LDA predicts that a 2D form of MgO₂Sn (remark: doubtful: it relaxed to a cell whose proportions differ from the given one's by over 8%) has a conduction band minimum below the vacuum level of 3.14 eV.
LDA predicts that a sheet of ZrSSe has a conduction band minimum below the vacuum level of 5.46 eV.
HSE06@PBE gives a 2D form of ordered GeS₀.₅Se₀.₅ (ε_biax = +1.2% in plane) a conduction band minimum below the vacuum level of 3.19 eV.
r2SCAN+rVV10 predicts that a 2D form of ordered In₀.₅Ga₀.₅Se (remark: doubtful) has a conduction band minimum below the vacuum level of 4.20 eV.
GGA-PBE gives a sheet of SnGeS2 (-1.5% uniaxial strain in its plane, at right angles to a shortest lattice vector) a conduction band minimum below the vacuum level of 3.76 eV.
LDA gives a 2D form of GeSb₂Se₄ (remark: doubtful) a conduction band minimum below the vacuum level of 4.80 eV.
GGA-PBEsol predicts that a 2D form of Bi₂PbTe₄ has a conduction band minimum below the vacuum level of 4.44 eV.
HSE06@PBE predicts that a 2D form of MoO₃ has a conduction band minimum below the vacuum level of 6.12 eV.